DFT results

compound, system, theory, remark, result
Ge(111) surface with each topmost Ge atom bonded to one H atom, "etch step (*Ge)3GeH + HF(g) → (*Ge)3GeF + H2(g) (HF replacing H), 1.25 nm² cell", transition-state theory on rev-vdW-DF2//r2SCAN+rVV10, r2SCAN+rVV10 missed its lab check on barriers, "log₁₀[r(1 Torr, 25 °C)/s⁻¹] for reaction from the gas phase (r per free site) -14.0; log₁₀[r(1 Torr, 250 °C)/s⁻¹] for reaction from the gas phase (r per free site) -6.4; log₁₀[r(1 Torr, 600 °C)/s⁻¹] for reaction from the gas phase (r per free site) -2.2; log10 of the rate constant in s⁻¹ for passage from the adsorbed state through the TS at 25 °C -7.4"
otherwise H-terminated Si(001)-(2×1), "reaction AsH2* + H* → AsH* + H2(g) (elimination from an adsorbed fragment; the group's H leaves with the other site's H) at the two atoms of one dimer (Ge-AsH2 and Ge-H), 2.36 nm² cell", RPBE//r2SCAN+rVV10, not checked against measurements; the path's product lies well above the lowest, "reaction energy to the adsorbed products, before desorption 1.54 eV"
Si (elemental silicon), "Li_i defect, charge +1, no free-carrier scattering, 1e20 defects/cm³", HSE06 (partly with r2SCAN force constants) + T-matrix and Boltzmann transport, the same calculation in r2SCAN missed its lab check on dopants that give free carriers, lattice thermal conductivity κL at 300 K for a boundary mean free path of 20 nm 15.5 W/mK; lattice thermal conductivity κL at 300 K for a boundary mean free path of 100 nm 36.6 W/mK; lattice thermal conductivity κL at 300 K for a boundary mean free path of 1000 nm 75.2 W/mK
gaseous Si(OtBu)3, name: tris(tert-butoxo)silicon, ωB97M-V//ωB97X-D3(BJ), -, silicon 3p content of the orbital vacated by vertical electron removal 30 %; oxygen 2p content of the orbital vacated by vertical electron removal 28 %; silicon 3s content of the orbital vacated by vertical electron removal 27 %; carbon 2p content of the orbital vacated by vertical electron removal 5 %; fraction of the orbital vacated by vertical ionization not spanned by the occupied free-atom shells 6 %; root-mean-square radius of the orbital emptied on vertical ionisation 1.7 angstrom
amorphous In2O3, "O atom (bonded to 4 In; to 3 In without the defect; 3.92 Å from the defect) at an O vacancy holding one H (charge +1; as H on metal; the missing O was bonded to 4 In; nearest metals In at 1.8 Å, In at 2.6 Å, In at 2.6 Å, In at 3.6 Å and In at 3.6 Å)", HSE06 on r2SCAN geometries, such values missed their lab check; a learned potential made the glass; includes a lasting rearrangement of the glass, ¹⁷O quadrupolar coupling constant C_Q 1.91 MHz
"In-Ga-Zn oxide (amorphous, 5:1:3 metal atomic ratio)", "O atom (bonded to 2 In and 2 Zn; 3.03 Å from the defect) at an O vacancy (charge +2; the missing O was bonded to 2 In, 1 Ga and 1 Zn; nearest metals In at 2.3 Å, In at 2.3 Å, Zn at 2.5 Å, Ga at 2.9 Å and In at 3.3 Å)", HSE06 on r2SCAN geometries, such values missed their lab check; a learned potential made the glass; the structure isn't a minimum in HSE06; includes a lasting rearrangement of the glass, ¹⁷O quadrupolar coupling constant C_Q 2.06 MHz
hydrogenated amorphous silicon carbonitride (SiCN:H) with 21% H (modelled as Si46N32C26H28), "reaction Si-N + H2O → Si-OH + H-N of one molecule with one Si-N bond, lowest found in a search over such bonds", r2SCAN+rVV10, this method missed its lab check on reaction energies; the glass is a bond-switching model; this glass's gap and easiest reactions may be those of defects, "net reaction energy E_rxn (reference: molecule in vacuum and empty glass matrix, negative values favorable) -1.79 eV"
"substitutional O_N in the a-SiO2-based stack between TiN(001) electrodes, O excess 1.7 nm⁻²", "in the electrode's outer plane at interface 1, at a site bonded to 5 Ti, 8.6×10¹³ per cm²", DFT-PBEsol, one site in one model; only its sign was checked against measurements, electron barrier shift (positive for an increase in effective work function) -0.02 eV